crystal; system; method; remark; mean ICOHP of the intact back bonds to Au before the modification (surface Au bonded to 1 F of the added atoms) [eV]; mean ICOHP of the intact back bonds to Au after the modification (surface Au bonded to 1 F of the added atoms) [eV]
initially bare Au(111), after adsorbing 27.5 F per nm²; 0.87 nm² cell; r²SCAN+rVV10; "a rebuilt layer, which a real surface needn't reach; from a provisional projection"; -0.65; -0.75